First-principles data

Task: estimate the PBEsol result for AuTi<sub>3</sub> [P4/mmm, No. 123] (on the lattice of Zr3Au).
Answer: density of states within about 0.2 eV of the Fermi level 1.390 states/eV per atom and mean Fermi velocity 1.738 10⁵ m/s

Q: What does PBEsol give for SnInPd<sub>2</sub> [P4/mmm, No. 123]?
A: The lowest optical phonon at the zone centre (negative if imaginary) is 27.46 cm⁻¹.